First-principles data

When oxygen vacancy near the a-SiO$_{2}$/a-InGaZnO$_{4}$ interface (a-SiO$_{2}$ side, 4.3 Å from interface 2, site with 2 Si nearest neighbors) is calculated with r²SCAN (remark: one site in one model; shallow levels aren't counted; includes a wider rearrangement of the stack), the stable charge across the gap of amorphous InGaZnO4 is 2 e.

We ran HISS on oxygen vacancy near the a-HfO$_{2}$/a-InGaZnO$_{4}$ interface (a-HfO$_{2}$ side, 4.3 Å from interface 1, site with 3 Hf nearest neighbors) (remark: one site in one model; shallow levels aren't counted; a nearby site is lower; a lower state of another sort isn't counted; includes a wider rearrangement of the stack; a lower structure may be missing) and found that its stable charge across the gap of amorphous InGaZnO4 is 2 e.

We ran r²SCAN on In on Al's site near the interface of amorphous Al2O3 on amorphous InGaZnO4 (1.4 Å into the amorphous Al2O3 from interface 1, at a site bonded to 4 O) (remark: one site in one model; shallow levels aren't counted) and found that its stable charge across the gap of amorphous InGaZnO4 is 0.00 e.